Calculated properties

When SnPdMg (Pnma) is calculated with r2SCAN meta-GGA, the net magnetic moment μ is 0.00 μ_B/atom.
When Th2SiH2S (P-3m1) is calculated with r2SCAN meta-GGA, the modulus of rigidity (G) is 66 GPa and the Young's modulus (Y) is 163 GPa.
We ran HSE06, on the structure from r2SCAN+U, of the electrons alone, at long wavelengths on monoclinic iron(III) niobate (P2/c) and found that its refraction index is 2.358 and its optical birefringence is 0.146.
When FeNiAs6 (C2/m) is calculated with r2SCAN meta-GGA, the heat of formation is -0.20 eV per atom.
We ran r2SCAN meta-GGA on Ba3KPOTe (I4mm) and found that its modulus of rigidity (G) is 15 GPa and its Young's modulus (Y) is 39 GPa.
We ran r2SCAN meta-GGA on VMgO3 (R3c) and found that its density is 4.16 g/cm3, its decomposition energy (negative if stable) is 52 meV per atom and its cohesive energy Ec is 5.74 eV per atom.
We ran r2SCAN meta-GGA on ZnMgSrTeO6 (P-3) and found that its cell volume per atom is 13.8 Å³ per atom.
As measured, Cu2Se (α, Fm-3m) has a band gap of 1.25 eV. We ran HSE06 hybrid DFT on copper(I) selenide (Cu2Se) (P43212) and found that its computed minimum direct band gap is 1.59 eV.
We ran r2SCAN meta-GGA on TiNbMo2N2 (P4mm) and found that its heat of formation is -1.03 eV per atom.
When Tm11S15 (C2/m) is calculated with r2SCAN meta-GGA, the transport spin polarization (negative if minority spins dominate) is 0.00 %, the lowest intraband plasma frequency over all polarization directions is 0.37 eV, the intraband plasma frequency maximised over crystal directions is 3.09 eV, the ρλ product is 46.7 10⁻¹⁶ Ω m², the minimum ρλ over the transport axes is 31.3 10⁻¹⁶ Ω m² and the RMS Fermi velocity vF,rms is 6.05 10⁵ m/s.
When KYZr2Te6 (P-31m) is calculated with r2SCAN meta-GGA, the cell volume per atom is 39.2 Å³ per atom.
We ran r2SCAN meta-GGA on SrLa3Mn4Sn4 (P4/nmm) and found that its cell volume per atom is 26.9 Å³ per atom.